DFT results

Ag<sub>2</sub>BO<sub>2</sub>F (space group Cmcm) by r2SCAN meta-GGA => electron occupation of the 4d subshell per silver atom 9.8, centre of gravity of the occupied Ag 4d states with respect to the top of the valence band -2.77 eV, electron occupation of the 2p subshell per boron atom 1.0, centre of gravity of the occupied B 2p states with respect to the top of the valence band -5.93 eV, electron occupation of the 2p subshell per oxygen atom 5.0, centre of gravity of the occupied O 2p states with respect to the top of the valence band -4.29 eV
Sc6PtCu5 (space group Cmmm) by r2SCAN meta-GGA => orbital-resolved DOS at E<sub>F</sub> for Sc 3d (eV⁻¹ per Sc atom) 0.72, orbital-resolved DOS at E<sub>F</sub> for Pt 5d (eV⁻¹ per Pt atom) 0.12, orbital-resolved DOS at E<sub>F</sub> for Cu 3d (eV⁻¹ per Cu atom) 0.11
Zr<sub>4</sub>SnN<sub>2</sub>S (space group P-6m2) by r2SCAN meta-GGA => orbital-resolved DOS at E<sub>F</sub> for Zr 4d (eV⁻¹ per Zr atom) 0.84, orbital-resolved DOS at E<sub>F</sub> for Sn 5s (eV⁻¹ per Sn atom) 0.030, orbital-resolved DOS at E<sub>F</sub> for Sn 5p (eV⁻¹ per Sn atom) 0.25, orbital-resolved DOS at E<sub>F</sub> for N 2p (eV⁻¹ per N atom) 0.084, orbital-resolved DOS at E<sub>F</sub> for S 3p (eV⁻¹ per S atom) 0.067
La<sub>2</sub>Ru<sub>3</sub> (space group Fdd2), 99Ru Mössbauer spectrum by r2SCAN meta-GGA => site-averaged isomer shift δ<sub>IS</sub> (rel. to Ru metal) 0.21 mm/s
Sr<sub>2</sub>CaPd<sub>3</sub>As<sub>4</sub> (space group P-4m2) by r2SCAN meta-GGA => heat of formation -0.9 eV/atom
Mg4SiS6 (space group Cc) by r2SCAN meta-GGA => rigidity modulus 21.1 GPa, Young's modulus 54.0 GPa, Poisson ratio 0.28, ρ<sub>calc</sub> 2.22 g/cm^3, bulk modulus under hydrostatic loading 40.9 GPa, universal elastic anisotropy index 0.19
Sr2NiRuO6 (space group No. 87) by r²SCAN+U => zz component of the Sr electric-field-gradient tensor in its principal axis system -2.57 ×10²¹ V/m², Sr quadrupolar asymmetry parameter η<sub>Q</sub> 0.00, modulus of the strontium nuclear quadrupole coupling e²Qq/h 19.0 MHz, max. NQR freq. (Sr) 3.16 MHz, zz component of the Ni electric-field-gradient tensor in its principal axis system 0.95 ×10²¹ V/m², Ni quadrupolar asymmetry parameter η<sub>Q</sub> 0.00
Mg<sub>4</sub>AuIn<sub>3</sub> (space group P4/mmm) by r2SCAN meta-GGA => cell volume per atom 21 A^3/atom
SrCuTaS4 (space group P21/m) by r²SCAN+rVV10 => heat of formation -1.3 eV/atom
Hf<sub>2</sub>Ni<sub>3</sub>Ag (space group P4mm) by r2SCAN meta-GGA => product of resistivity and electron mean free path along the least favourable axis 24.8 ×10⁻¹⁶ Ω m²
Rb3PaSb3Se8 (space group R-3m) by r²SCAN+rVV10 => zz component of the Rb electric-field-gradient tensor in its principal axis system -4.83 ×10²¹ V/m², Rb quadrupolar asymmetry parameter η<sub>Q</sub> 0.48, modulus of the rubidium nuclear quadrupole coupling e²Qq/h 15.6 MHz, max. NQR freq. (Rb) 8.08 MHz, zz component of the Sb electric-field-gradient tensor in its principal axis system 3.19 ×10²¹ V/m², Sb quadrupolar asymmetry parameter η<sub>Q</sub> 0.09
rhombohedral LaNiO<sub>3</sub> by r²SCAN+U => μ_0M_s 0.20 T, Fermi-level spin polarization 100 %
CmAsO<sub>4</sub> (space group I4<sub>1</sub>/a) by HSE06 hybrid DFT => theoretical band gap 5.5 eV
TlAuI<sub>3</sub> (space group C2/m) by r²SCAN+rVV10 => average Bader charge of Tl 0.65 e, average Bader charge of Au 0.05 e, average Bader charge of I -0.24 e
Sr<sub>2</sub>CuGa<sub>3</sub>Al<sub>4</sub> (space group P-4m2) by r2SCAN meta-GGA => zz component of the Sr electric-field-gradient tensor in its principal axis system -1.97 ×10²¹ V/m², Sr quadrupolar asymmetry parameter η<sub>Q</sub> 0.63, modulus of the strontium nuclear quadrupole coupling e²Qq/h 14.5 MHz, max. NQR freq. (Sr) 2.33 MHz, zz component of the Cu electric-field-gradient tensor in its principal axis system -2.95 ×10²¹ V/m², Cu quadrupolar asymmetry parameter η<sub>Q</sub> 0.00
C<sub>12</sub>H<sub>8</sub>Br<sub>2</sub>O (space group Ccc2) by r²SCAN+rVV10 => electron occupation of the 4p subshell per bromine atom 5.0, centre of gravity of the occupied Br 4p states with respect to the top of the valence band -2.31 eV